According to r²SCAN+rVV10, an O vacancy with added NH near the interface of amorphous HfO2 on monolayer WSe2 (2.0 Å into the amorphous HfO2 from interface 1) (remark: one site in one model; one charge is only metastable; the passivant doesn't stay bonded at the defect; the same calculation in HSE06 missed its lab check) has a trap level E_t(0/-1) measured from E_V of the WSe₂ monolayer of 3.80 eV and a trap level E_t(-1/-2) measured from E_V of the WSe₂ monolayer of -0.14 eV.